First-principles data

monoclinic HfO2, Rh replacing Hf (Rh_Hf), N↑ − N↓ equivalent to 0 μB at q = -1 and 1 μB at q = -2 by HSE (remark: the carrier changes its orbital on the way; such barriers missed their lab check, and real ones can be far lower) → Marcus capture barrier (electron capture at charge -1) 0.01 eV
monoclinic ZrO2 (#14), Ru replacing Zr (Ru_Zr), N↑ − N↓ equivalent to 1 μB at q = -1 and 0 μB at q = -2 by r²SCAN (remark: the host also self-traps holes; such barriers missed their lab check, and real ones can be far lower) → Marcus capture barrier (hole capture at charge -2) 1.86 eV
alpha-quartz SiO2, Ir replacing Si (Ir_Si), total spin moment of 3 μB in the 0 charge state and 2 μB in the -1 charge state, with a metastable structure in the -1 charge state by r²SCAN (remark: such barriers missed their lab check, and real ones can be far lower) → Marcus capture barrier (electron capture at charge 0) 0.89 eV, Marcus capture barrier (hole capture at charge -1) 1.79 eV
Si-I, Sc at an interstitial site (Sc_i), N↑ − N↓ equivalent to 1 μB at q = +2 and 2 μB at q = +1 by r²SCAN (remark: the spin is unsure; such barriers missed their lab check, and real ones can be far lower) → Marcus capture barrier (electron capture at charge +2) 1.03 eV, Marcus capture barrier (hole capture at charge +1) 0.22 eV
zinc blende Si0.5Ge0.5, Fe at an interstitial site (Fe_i), alloy with ordered site occupancy, spin-only moment 3 μ_B at charge state +1, 2 μ_B at charge state 0 by r²SCAN (remark: such barriers missed their lab check, and real ones can be far lower) → Marcus capture barrier (electron capture at charge +1) 0.83 eV, Marcus capture barrier (hole capture at charge 0) 0.00 eV
wurtzite GaN (#186), In replacing Ga next to a vacant N site (In_Ga–Vac_N), N↑ − N↓ equivalent to 0 μB at q = +3 and 1 μB at q = +2 by DD-r2SCAN (remark: such barriers missed their lab check, and real ones can be far lower) → Marcus capture barrier (electron capture at charge +3) 2.01 eV, classical capture barrier from the configuration-coordinate curves (hole capture at charge +2) 0.10 eV, Marcus capture barrier (hole capture at charge +2) 0.10 eV
4H-SiC (#186), Mg replacing Si (Mg_Si), at the k site of Si, total magnetic moment 2 μ_B for q = 0 and 1 μ_B for q = -1 by DD-r2SCAN (remark: the carrier changes its orbital on the way; such barriers missed their lab check, and real ones can be far lower) → Marcus capture barrier (hole capture at charge -1) 0.19 eV
corundum (Al2O3), Se replacing O (Se_O), N↑ − N↓ equivalent to 0 μB at q = +4 and 1 μB at q = +3 by HISS (remark: it has rearranged away from the named sites; one charge is never the lowest (negative U); an unsure charge correction; such barriers missed their lab check, and real ones can be far lower) → Marcus capture barrier (electron capture at charge +4) 1.19 eV, classical capture barrier from the configuration-coordinate curves (hole capture at charge +3) 0.34 eV, Marcus capture barrier (hole capture at charge +3) 0.33 eV
diamond-cubic Ge, Se at a substitutional site (Se_Ge), N↑ − N↓ equivalent to 1 μB at q = +1 and 0 μB at q = 0 by DD-r2SCAN (remark: such barriers missed their lab check, and real ones can be far lower) → Marcus capture barrier (electron capture at charge +1) 1.14 eV
InGaZnO4 (#10), W replacing In next to H at an interstitial site (W_In–H_i), ordered cation arrangement, at the In site with 6 O nearest neighbours, mean distance 2.19 Å, net magnetization 1 μB in charge state +3 and 2 μB in charge state +2 by HISS (remark: the pair isn't bound at some charges; such barriers missed their lab check, and real ones can be far lower) → Marcus capture barrier (electron capture at charge +3) 0.01 eV, Marcus capture barrier (hole capture at charge +2) 0.82 eV
hexagonal La2O3 (#164), Zn replacing La (Zn_La), N↑ − N↓ equivalent to 0 μB at q = -1 and 1 μB at q = -2 by r²SCAN (remark: one charge is never the lowest (negative U); one vibration describes it poorly; the host also self-traps holes; from an extrapolated curve; such barriers missed their lab check, and real ones can be far lower) → Marcus capture barrier (hole capture at charge -2) 1.66 eV
B4 ZnO, Pd replacing Zn (Pd_Zn), N↑ − N↓ equivalent to 2 μB at q = 0 and 1 μB at q = -1 by HSE (remark: from an extrapolated curve; such barriers missed their lab check, and real ones can be far lower) → Marcus capture barrier (electron capture at charge 0) 0.22 eV, Marcus capture barrier (hole capture at charge -1) 0.45 eV
C (#227), Ga at a substitutional site (Ga_C), N↑ − N↓ equivalent to 1 μB at q = 0 and 0 μB at q = -1 by DD-r2SCAN (remark: such barriers missed their lab check, and real ones can be far lower) → Marcus capture barrier (hole capture at charge -1) 0.80 eV
beta-Ga2O3 (C2/m), vacancy of O, on the O site with 3 Ga neighbours at a mean 1.91 Å, net spin 1 μB at charge +1 and 0 μB at charge 0, in a metastable form at charge 0 by DD-r2SCAN (remark: one charge is never the lowest (negative U); the host also self-traps holes; such barriers missed their lab check, and real ones can be far lower) → Marcus capture barrier (hole capture at charge 0) 0.94 eV
HfZrO4 (Pc), vacancy of O, on the O site with 2 Hf + 1 Zr neighbours at a mean 2.11 Å, net spin 0 μB at charge +2 and 1 μB at charge +1 by DD-r2SCAN (remark: such barriers missed their lab check, and real ones can be far lower) → Marcus capture barrier (electron capture at charge +2) 0.22 eV
wurtzite AlN, Ca replacing Al (Ca_Al), N↑ − N↓ equivalent to 1 μB at q = 0 and 0 μB at q = -1 by r²SCAN (remark: such barriers missed their lab check, and real ones can be far lower) → Marcus capture barrier (hole capture at charge -1) 0.00 eV
bixbyite In2O3 (Ia-3), Bi on In's site, on the In site with 6 O neighbours at a mean 2.19 Å, net spin 0 μB at charge +2 and 1 μB at charge +1, in a metastable form at charge +2 by DD-r2SCAN (remark: the host also self-traps holes; from an extrapolated curve; such barriers missed their lab check, and real ones can be far lower) → Marcus capture barrier (hole capture at charge +1) 0.32 eV
sinoite (Si2N2O), vacant Si site (Vac_Si), total spin moment of 0 μB in the -2 charge state and 1 μB in the -3 charge state, with a metastable structure in the -2 charge state by HISS (remark: a lower electronic state was found; the carrier changes its orbital on the way; one vibration describes it poorly; such barriers missed their lab check, and real ones can be far lower) → Marcus capture barrier (electron capture at charge -2) 0.00 eV
beta-Si3N4, Pd replacing Si (Pd_Si), N↑ − N↓ equivalent to 2 μB at q = -2 and 1 μB at q = -3 by HSE (remark: one vibration describes it poorly; such barriers missed their lab check, and real ones can be far lower) → Marcus capture barrier (hole capture at charge -3) 1.64 eV